DFT results

- RhZr2Mg [P4mm, No. 99], at 6 GPa: MS0 electronic density of states near the Fermi level (within about 0.2 eV) 0.463 states/eV per atom, ⟨vF⟩ 4.169 10⁵ m/s
- AgNi4 [R-3m, No. 166], on the lattice of Pd4Ag: r2SCAN electronic density of states near the Fermi level (within about 0.2 eV) 0.783 states/eV per atom, spin polarization ratio near the Fermi energy -60.87 %, maximum atom-resolved spin moment 0.973 μB
- SrNiAuZn2 [Cmcm]: r2SCAN (remark: doubtful) electronic density of states near the Fermi level (within about 0.2 eV) 0.522 states/eV per atom
- GaY3Se2 [Immm, No. 71], +2% biaxial strain in the (001) plane, other dimensions held: PBEsol electronic density of states near the Fermi level (within about 0.2 eV) 0.242 states/eV per atom, strain energy Es 9.879 meV atom⁻¹, mean biaxial stress (tension positive) 3.204 GPa
- beta-tin, +1.5% uniaxial strain along [110]: TPSS electronic density of states near the Fermi level (within about 0.2 eV) 0.486 states/eV per atom, ⟨vF⟩ 12.72 10⁵ m/s
- PdNb [Pmma, No. 51], on the lattice of VPd: rMS-RPBEl electronic density of states near the Fermi level (within about 0.2 eV) 0.768 states/eV per atom, ⟨vF⟩ 4.425 10⁵ m/s
- Nb3WC2N2 [Pmm2]: r2SCAN+SOC electronic density of states near the Fermi level (within about 0.2 eV) 0.424 states/eV per atom
- LaZn3Ga [I4mm]: HISS+SOC electronic density of states near the Fermi level (within about 0.2 eV) 0.317 states/eV per atom
- AlCuNi [Imma, No. 74]: SOGGA electronic density of states near the Fermi level (within about 0.2 eV) 0.485 states/eV per atom
- ordered Zr0.5Hf0.5Ru [Fm-3m, No. 225]: HISS electronic density of states near the Fermi level (within about 0.2 eV) 0.146 states/eV per atom
- RhYC2 [Amm2, No. 38]: r2SCAN electronic density of states near the Fermi level (within about 0.2 eV) 0.182 states/eV per atom
- TiF (titanium monofluoride) [R-3m, No. 166], -2% biaxial strain in the (0001) plane: r2SCAN+D3(BJ) electronic density of states near the Fermi level (within about 0.2 eV) 0.319 states/eV per atom, ⟨vF⟩ 1.927 10⁵ m/s, strain energy Es 9.349 meV atom⁻¹, mean biaxial stress (tension positive) -5.995 GPa